When iron on the silicon site in orthorhombic zinc silicon nitride (No. 33) (1 of 8 replaced) is calculated with r²SCAN+rVV10, the net spin moment of the cell is 4 μB and the largest spin moment on one atom is 3.120 μB.
When the (11-20) surface of BeZn3S2Se2 (R3m) (5.7 Å film) is calculated with HSE06 hybrid DFT, the calculated band gap is 3.26 eV.
We ran HSE06 hybrid DFT on the (101) surface of Pt2Ni3 (I4/mmm) (10.6 Å film) and found that its work function is 4.69 eV.
When the (110) surface of V4W3Cr (P4/mmm) (8.5 Å film) is calculated with WC (remark: doubtful: it includes the strain energy of another functional's geometry), the surface energy is 3.26 J/m2.